Computed values

formula  symmetry  case  functional  remark  result  measured
orthorhombic MgZn$_3$S$_4$  Pmm2  P$_{\mathrm{S}}$ (next to 2 Mg and 2 Zn), biaxial ε$_∥$ = +3% on (001), 25% P  PBEsol+U  doubtful  total spin magnetic moment of the cell 0.218 μ_B; maximum spin magnetic moment on a single atom 0.077 μ_B  -
ScGaIn2O6  R3  -  PBEsol  -  density ρ 6.330 g cm⁻³; avg. NN distance r$_{NN}$ 2.024 angstrom; a-axis length 5.320 angstrom; unit cell dimension c 14.14 angstrom; average distance d$_{avg}$ from Sc to the 6 nearest atoms 2.117 angstrom; average distance d$_{avg}$ from Ga to the 6 nearest atoms 2.021 angstrom  -
HfNbW2C3  R3m, No. 160  neutral W vacancy (6-fold site), 28-atom supercell, elemental reference states  PET-OMat-S (machine-learned potential)  -  ΔE$_f$ 2.9 eV  -
tetragonal AgAl$_3$  P4/mmm  C$_{\mathrm{i}}^{0}$, biaxial ε$_∥$ = -1% on (001), 32 atoms/cell  PBE+D3(BJ)  -  density of states within about 0.4 eV of the Fermi energy 0.306 states/eV per atom  -
monoclinic WMo$_2$S$_3$Se$_3$  Cm  ultrathin sheet, number of layers: 1  PBE+D3(BJ)  doubtful  electron affinity 4.0 eV  -
hexagonal titanium mononitride  P$\bar{6}$m2  (11$\bar{2}$0) facet, 5.7 Å thick film  PBEsol  -  magnetization M 0.2 μ_B/atom  -
cubic magnesia  Fm$\bar{3}$m  (110) facet, 11.9 Å thick film  r2SCAN  doubtful: it includes the strain energy of another functional's geometry  γ$_{surf}$ 2.5 J/m2  MgO (Fm-3m): mean surface energy = 1 J/m² (298 K, in vacuum)
rhombohedral InGaAs$_2$  R3m  -  PBE  -  V/N 27 Å3/atom  -
orthorhombic Ga$_3$Al$_2$Sb$_5$  Imm2  (100) facet, 4.3 Å thick film  PET-OMAD-S (machine-learned potential)  -  γ$_{surf}$ 0.5 J/m2  -
Pd6Si2Ge  P-6  -  WC  -  density of states within about 0.4 eV of the Fermi energy 0.229 states/eV per atom  -
hexagonal NaPt$_3$B  P6/mmm  V$_{\mathrm{Na}}^{0}$ (14-fold site), periodic cell with 30 atoms  PBE  -  density of states within about 0.4 eV of the Fermi energy 0.309 states/eV per atom  -
tetragonal ZrCuSi$_2$  P4/nmm  (100) facet, 7.4 Å thick film  PBEsol  -  γ$_{surf}$ 2.1 J/m2  -
tetragonal C$_3$Si  P$\bar{4}$m2  V$_{\mathrm{C}}^{0}$ (next to 2 C and 2 Si), biaxial ε$_∥$ = +1% on (001), 32 atoms/cell  PBEsol  -  average displacement of first-nearest-neighbor atoms away from the defect site 0.078 angstrom; largest displacement magnitude among host-lattice atoms 0.340 angstrom  -
monoclinic Ge$_2$BiSb$_3$Te$_8$  Pm  Cu$_{\mathrm{i}}^{0}$, 28-atom supercell, elemental reference states  MS2  doubtful: it includes the strain energy of another functional's geometry  ΔE$_f$ 0.4 eV  -
monoclinic HfTaSe$_4$  C2/m  -  PET-MAD-S 1.6 (machine-learned potential)  doubtful: it includes the strain energy of another functional's geometry  enthalpy of formation -1.2 eV/atom  -
orthorhombic TaWSi$_4$  Cmmm  (010) facet, 8.0 Å thick film  PBEsol  -  density of states within about 0.2 eV of the Fermi energy 0.379 states/eV per atom  -
tetragonal WMoO$_6$  P4cc  Ta$_{\mathrm{Mo}}$, site fraction 1/4  PBEsol  -  ΔE$_{sub}$ -1.1 eV  -
Sn3Si3Ge10  Imm2  Mn substituting for Sn (next to 2 Ge and 2 Si), 1 in 6  LDA  doubtful: the moment doesn't fit the electron count, so bands are partly filled on this k-mesh  total spin magnetic moment of the cell 3.427 μ_B; maximum spin magnetic moment on a single atom 3.692 μ_B  -
rhombohedral AuInTe$_2$  R3m  Si$_{\mathrm{In}}$, Si doping level: 14.3%  PBE  -  density of states within about 0.4 eV of the Fermi energy 0.221 states/eV per atom  -
zircon-type scandium orthoarsenate  -  -  MACE-MPA-0 (machine-learned potential)  -  V/N 12 Å3/atom  -
trigonal Ta$_2$Te$_3$S  P3m1  -  PBE+D3(BJ)  -  enthalpy of formation -0.5 eV/atom  -
monoclinic sodium phosphate dibasic  P2$_1$  Cl$_{\mathrm{O}}$ (site 4 of 4), site fraction 1/16  r2SCAN  -  total spin magnetic moment of the cell 0.999 μ_B; maximum spin magnetic moment on a single atom 0.269 μ_B  -
monoclinic In$_3$GaSb$_4$  Cm  (010) facet, 6.9 Å thick film  PBE  -  γ$_{surf}$ 0.4 J/m2  -
tetragonal GaAl$_4$P$_5$  I$\bar{4}$m2  (100) facet, 7.8 Å thick film  r2SCAN  doubtful: it includes the strain energy of another functional's geometry  γ$_{surf}$ 1.0 J/m2  -